crystal & case & method & remark & ¹⁷O quadrupole coupling C_Q (eQV_zz/h) [MHz] & electric field gradient asymmetry parameter \\
\hline
low-density non-crystalline InGaZnO₄ (mass density 5.24 g/cm³) & O atom (bonded to 3 In; 2.66 Å from the defect) at interstitial H (charge +1; as a hydroxyl; nearest metals In at 2.6 Å, In at 2.7 Å, In at 2.7 Å, Zn at 2.7 Å and Zn at 3.6 Å) & r2SCAN & such values missed their lab check; a learned potential made the glass & -4.93 & 0.73 \\